Calculated properties

PBEsol ΔSCF on HSE06 geometries predicts that a Si atom (bonded to 4 Si at 2.33 to 2.48 Å; 2.6 Å from the defect's centre; 3.6 Å into the Si from the interface) at interstitial H (charge -1; 2.5 Å into the Si from the interface) in a stack of Si(001) with an overlayer of SiO2 (model 2) (remark: atoms' shifts narrowly missed their lab check; one small model of the interface; the frozen core made Si's shifts 12% too large in test molecules) has a Si 2p binding energy shift with respect to the same atom without the defect of -0.70 eV, an initial-state component of the Si 2p CLS vs. the same atom in the defect-free cell of -0.67 eV and a final-state (screening) contribution to the Si 2p binding energy shift relative to the same atom in the defect-free structure of -0.03 eV.